formula & space group & system & functional & E_vac − E_VBM [eV] \\
\hline
ordered Ga0.25Al0.75P0.25As0.75 & Cm & (010)-oriented surface, 8.0 Å thick & WC & 5.38 \\
BN & P-6m2 & sheet, 3 layers & rev-vdW-DF2 & 5.95 \\